With r2SCAN meta-GGA, we obtain for the (110) surface of Ti8O2N3 (C2/m) a surface energy of 2.12 J/m2. With r2SCAN meta-GGA, we obtain for BaMgH3Br(210) (Pnma) a surface energy of 0.33 J/m2. Calculations on CaNb2Ir2(104) (I4/mmm) with r2SCAN meta-GGA yield a surface energy of 1.82 J/m2. Calculations on the (010) surface of Ho2Pt (Pnma) with r2SCAN meta-GGA yield a surface energy of 1.17 J/m2. With r2SCAN meta-GGA, we obtain for ordered CaCd0.75Zn0.25Hf2O6(001) (P-1) a surface energy of 0.51 J/m2. Calculations on dimolybdenum nitride(20-21) (P63/mmc) with r2SCAN meta-GGA yield a surface energy of 2.93 J/m2. With r2SCAN meta-GGA, we obtain for the (0001) surface of Ce4Os7 (P-3m1) a surface energy of 0.74 J/m2. With r2SCAN meta-GGA, we obtain for NiGa2(332) (Im-3m) (without spin polarization) a surface energy of 1.18 J/m2. With r2SCAN meta-GGA, we obtain for the (11-21) surface of 6H-AlN (P63mc) (remark: may be polar) a surface energy of 2.99 J/m2. Calculations on CaPa2CO4(10-11) (R-3m) with r2SCAN meta-GGA yield a surface energy of 0.85 J/m2. With r2SCAN meta-GGA, we obtain for TbCuAuAs2(0001) (P3m1) a surface energy of 0.45 J/m2. With r2SCAN+rVV10, we obtain for HfSe2I2(11-2) (C2/m) a surface energy of 0.19 J/m2. With r2SCAN+rVV10, we obtain for AgBe2AlTe4(102) (I-42m) a surface energy of 0.46 J/m2. With r2SCAN+rVV10, we obtain for CuSc2InS4(001) (P2/m) a surface energy of 0.20 J/m2. With r2SCAN+rVV10, we obtain for aluminum sulfide(11-20) (R3m) a surface energy of 0.69 J/m2. Calculations on the (010) surface of SrSn2O3 (Pcca) with r2SCAN+rVV10 yield a surface energy of 0.08 J/m2. Calculations on TiW7(100) (P4/mmm) with r2SCAN meta-GGA yield a surface energy of 3.38 J/m2. With r2SCAN meta-GGA, we obtain for Zr36Ni11BiN12(001) (Pmm2) (without spin polarization) a surface energy of 2.04 J/m2. With r2SCAN meta-GGA, we obtain for Ta3Co2Pd2(107) (I4/mmm) a surface energy of 2.53 J/m2. With r2SCAN+rVV10, we obtain for ordered AlSb0.5As0.5(102) (I-42d) a surface energy of 0.85 J/m2. Calculations on Y2Zr2O6ClF(0001) (R-3m) with r2SCAN+rVV10 yield a surface energy of 0.15 J/m2. Calculations on the (10-11) surface of Mo3NiGe3Si (R3) (no spin) with r2SCAN meta-GGA yield a surface energy of 1.62 J/m2. With r2SCAN+U+rVV10, we obtain for Mn13Si2I24(10-11) (P-3) a surface energy of 0.19 J/m2. Calculations on sodium sulfide(001) (Pnma) with r2SCAN meta-GGA yield a surface energy of 0.43 J/m2. Calculations on the (131) surface of BaIrAs2 (Cmcm) with r2SCAN meta-GGA yield a surface energy of 0.67 J/m2. Calculations on the (210) surface of TaGe (P213) with r2SCAN meta-GGA yield a surface energy of 2.08 J/m2. With r2SCAN meta-GGA, we obtain for the (331) surface of Rh2MnSi (Fm-3m) a surface energy of 1.87 J/m2. Calculations on FeCo6Ge3(10-2) (P21/m) with r2SCAN meta-GGA yield a surface energy of 1.32 J/m2. Calculations on Nb2Co2AlSb(100) (P-4m2) (without spin polarization) with r2SCAN meta-GGA (remark: may be polar) yield a surface energy of 2.23 J/m2. Calculations on Ga15AlHfSn7O40(02-1) (P1) with r2SCAN meta-GGA yield a surface energy of 1.09 J/m2. Calculations on Mn2Fe7Si3(01-11) (P-3m1) with r2SCAN meta-GGA yield a surface energy of 2.34 J/m2. Calculations on Ba2IrO4(111) (C2/c) with r2SCAN meta-GGA yield a surface energy of 0.61 J/m2.